DFT results

[r2SCAN] Pt2AgB in R-3m, rhombohedral: ε2^inter(0.5 eV) = 13, ε2^inter(0.75 eV) = 26, ε2^inter(1 eV) = 41, ε2^inter(1.25 eV) = 30, ε2^inter(1.5 eV) = 26, ε2^inter(2 eV) = 14